DFT results

r²SCAN predicts that tetragonal spinel CuRh<sub>2</sub>O<sub>4</sub> has a shear modulus of 48 GPa and an elastic modulus of 131 GPa.

r²SCAN predicts that tetragonal CuO₆Sr₂Te (space group I4/m) has a shear modulus of 55 GPa and an elastic modulus of 145 GPa.

r²SCAN gives Sr3MnTiO7 (space group I4mm) a shear modulus of 94 GPa and an elastic modulus of 235 GPa.

r²SCAN predicts that K<sub>2</sub>LiMnH<sub>6</sub> (space group P-3m1) has a shear modulus of 11 GPa and an elastic modulus of 28 GPa.

r²SCAN predicts that strontium pyroantimonate weberite has a shear modulus of 89 GPa and an elastic modulus of 222 GPa.

r²SCAN gives Zr<sub>2</sub>Mn<sub>3</sub>Ni (space group R-3m) a shear modulus of 82 GPa and an elastic modulus of 198 GPa.

r2SCAN+rVV10 gives ZnIn<sub>2</sub>SnP<sub>4</sub> (space group I-4) a shear modulus of 38 GPa and an elastic modulus of 97.8 GPa.

r²SCAN predicts that Cd<sub>2</sub>MnTe<sub>3</sub> (space group P3m1) has a shear modulus of 14 GPa and an elastic modulus of 37 GPa.

r²SCAN predicts that scheelite-type SrMoO4 (space group I41/a) has a shear modulus of 36 GPa and an elastic modulus of 92 GPa. Experiment gives it a shear modulus of 33.4 GPa (Hill average from single-crystal elastic constants, ultrasonic pulse) and a Young's modulus of 87 GPa.

r²SCAN gives Fe<sub>13</sub>Si<sub>3</sub> (space group Pm-3m) a shear modulus of 47 GPa and an elastic modulus of 130 GPa.

r2SCAN+rVV10 gives SnTe (stannous telluride) (space group Cmcm) a shear modulus of 19 GPa and an elastic modulus of 47 GPa. As measured, SnTe (Fm-3m) has a shear modulus of 19.7 GPa (ultrasonic pulse echo) and a Young's modulus of 51.2 GPa (ultrasonic pulse echo).

r²SCAN gives CuGeAsSe (space group Pca2<sub>1</sub>) a shear modulus of 35 GPa and an elastic modulus of 90 GPa.

r2SCAN+U predicts that Li4Al3Cr3Sb2O16 (space group Cm) has a shear modulus of 99 GPa and an elastic modulus of 249 GPa.

r2SCAN+rVV10 predicts that TiGeTe (space group Immm) has a shear modulus of 56 GPa and an elastic modulus of 138 GPa.

r²SCAN gives NaCaPO<sub>4</sub> (sodium calcium orthophosphate) (space group Cmcm) a shear modulus of 45 GPa and an elastic modulus of 116 GPa.

r2SCAN+rVV10 predicts that La<sub>3</sub>SiSb (space group Cmmm) has a shear modulus of 31 GPa and an elastic modulus of 78 GPa.

r²SCAN predicts that Zr<sub>2</sub>Ni<sub>2</sub>Be<sub>15</sub> (space group R-3m) has a shear modulus of 121 GPa and an elastic modulus of 281 GPa.

r²SCAN predicts that FeNi<sub>4</sub>Zn<sub>3</sub> (space group P4/mmm) has a shear modulus of 64 GPa and an elastic modulus of 171 GPa.

r²SCAN predicts that La<sub>3</sub>Al<sub>2</sub>O<sub>7</sub> (space group I4/mmm) has a shear modulus of 107 GPa and an elastic modulus of 271 GPa.

r2SCAN+U predicts that orthorhombic UMoO₅ (space group Pcca) has a shear modulus of 69 GPa and an elastic modulus of 181 GPa.

r2SCAN+U+rVV10 gives Mn<sub>2</sub>ZrF<sub>8</sub>·6H<sub>2</sub>O (space group C2/c) a shear modulus of 17 GPa and an elastic modulus of 46 GPa.

r2SCAN+rVV10 predicts that RbBaBr<sub>3</sub> (space group R3c) has a shear modulus of 4 GPa and an elastic modulus of 10 GPa.

PBEsol predicts that TiGeSi (space group Fdd2) has a shear modulus of 107 GPa and an elastic modulus of 256 GPa.

r²SCAN gives rock-salt lanthanum monophosphide (space group Fm-3m) a shear modulus of 48 GPa and an elastic modulus of 118 GPa.

r2SCAN+rVV10 gives K<sub>2</sub>ZnTe<sub>2</sub> (space group Ibam) a shear modulus of 9 GPa and an elastic modulus of 24 GPa.

r²SCAN gives ZnSO4 (space group F-43m) a shear modulus of 10 GPa and an elastic modulus of 28 GPa.

r²SCAN gives Ba3Gd2O7 (space group I4/mmm) a shear modulus of 49.3 GPa and an elastic modulus of 126 GPa.

r²SCAN gives Ag<sub>5</sub>Se<sub>3</sub> (space group P-1) a shear modulus of 9 GPa and an elastic modulus of 26 GPa.

r²SCAN predicts that Ti<sub>4</sub>AlSb<sub>2</sub> (space group I4/mcm) has a shear modulus of 55 GPa and an elastic modulus of 137 GPa.

r²SCAN predicts that Hf<sub>2</sub>Zr<sub>3</sub>In<sub>3</sub> (space group P6<sub>3</sub>/mcm) (spin-unpolarized) has a shear modulus of 49.8 GPa and an elastic modulus of 129 GPa.

r2SCAN+U+rVV10 gives Ba<sub>2</sub>Ag<sub>2</sub>O<sub>5</sub> (space group Pna2<sub>1</sub>) a shear modulus of 15 GPa and an elastic modulus of 41 GPa.

r²SCAN gives LiLa2SbO6 (space group P21/c) a shear modulus of 58 GPa and an elastic modulus of 144 GPa.